First-principles data

Within r²SCAN, MgCd3STe3 in R3m (remark: without LO-TO splitting) is found to have an ω_max(Γ) of 283 cm^-1.
cubic intermetallic Mn2FeAl in No. 216 was studied in HSE, where its theoretical energy band gap equals 0.00 eV.
monoclinic magnesium lead iodide MgPb2I6 in No. 12 (+3% uniaxial strain parallel to [010]) was studied in HSE06+D3(BJ), where its theoretical energy band gap equals 3.10 eV.
Within GGA-PBEsol, tetragonal cadmium actinium oxide CdAc2O4 in No. 139 is found to have an E_f of -2.51 eV atom⁻¹.